Simulation summary

Crystal	Symmetry	System	Method	Remark	Result
tetragonal pentamolybdenum trisilicide	-	dilute-limit Zn incorporation	r2SCAN	it replaces Si; with a chemical potential of -0.75 eV for the replaced atom	heat of solution from its element 0.35 eV
yttrium platinum boride (YPt3B)	P4mm, #99	(101) slab, half a layer of YPt termination above Pt	r2SCAN	-	work function 3.80 eV
CuGaSeS	I212121	interstitial H, in the growth that favours it most	r2SCAN with HSE06 band edges	-	formation energy with Fermi level in mid gap 1.89 eV
wurtzite AlN	P63mc	C on N's site next to Mg on Al's site	r2SCAN	C_N–Mg_Al(+4) can rearrange into a lower defect; C_N–Mg_Al(+4) may not be converged	transition level above valence band (+4/0) 0.14 eV
orthorhombic iron ditelluride	-	(100) slab, Te termination above Fe	r2SCAN	-	surface energy 1.19 J/m²
strontium aluminum hydride (SrAl2H2)	P-3m1, #164	(10-11) slab, H termination above H	r2SCAN	-	work function 3.76 eV
Sr(Ru0.75Sb0.25)2O6	P-31m, #162	configurationally random alloy	r2SCAN	-	volume 14.0 Å³ per atom
EuPdTl2	Cmcm	(001) surface, ending in Tl over EuPd	r2SCAN	-	moment within spheres of topmost atoms (Eu) 6.88 μB
Sc4Te3Se	Cmmm, #65	(010) slab, Sc termination above 2 Te	r2SCAN	-	work function 3.31 eV
palladium platinum fluoride (PdPt2F9)	C2, #5	(11-2) slab, PtF termination above F, from the bulk band edges	HSE06	-	electron affinity 7.69 eV
C20H14O2	P-1, #2	C vacancy (V_C), site multiplicity 2, Wyckoff letter i, coordinates 0.25, 0.27, 0.47	HSE06	-	transition level above valence band (+1/0) 0.10 eV; transition level below conduction band (+1/0) 3.48 eV
monoclinic ZrO2	P21/c	N on O's site next to a vacancy of O	HSE06	-	transition level above valence band (+4/+1) 1.45 eV; transition level below conduction band (+4/+1) 3.76 eV; transition level above valence band (+1/0) 3.98 eV; transition level below conduction band (+1/0) 1.23 eV; transition level above valence band (0/-1) 4.36 eV; transition level below conduction band (0/-1) 0.85 eV